GaAs:Be (N_Be = 10^18.36 cm⁻³, T_growth = 500 °C, anion share = 0.65) by r2SCAN (remark: an upper limit) => log₁₀ of the concentration of compensating charges in cm⁻³ 12
WS2:Nb (N_Nb = 10^20.7 cm⁻³, T_growth = 800 °C, anion share = 0.8) by r2SCAN (remark: an upper limit) => log₁₀ of the concentration of compensating charges in cm⁻³ 12